Calculated properties

+2 charge state of the peroxide created when holes self-trap in amorphous In₂O₃
functional: DFT (r2SCAN)
remark: a learned potential made the glass; not checked against measurements, and a related check on crystals missed
site-to-site standard deviation of the +2/0 thermodynamic transition level (sites at the valence band edge): 0.05 eV
site-to-site standard deviation of the +2/0 thermodynamic transition level measured from the valence band maximum (sites at the valence band edge): 0.12 eV

peroxide defect formed by hole self-trapping (charge state +2) in a-InGaZnO₄ (cooling rate 3 K/ps)
functional: DD-PBE0
remark: a learned potential made the glass; not checked against measurements, and a related check on crystals missed
site-to-site standard deviation of the +2/0 thermodynamic transition level (sites at the valence band edge): 0.16 eV
site-to-site standard deviation of the +2/0 thermodynamic transition level measured from the valence band maximum (sites at the valence band edge): 0.13 eV